Simulation summary

formula	case	theory	remark	energy relative to the polar Pca21 phase [meV per formula unit]
antipolar o-HfO2 (Pbca) doped with 12.5 cat.% Ta and with N on 6.25% of the anion sites	fully relaxed, single Hf28Ta4O60N4 SQS	DFT (PBEsol)	not checked against measurements	-10.1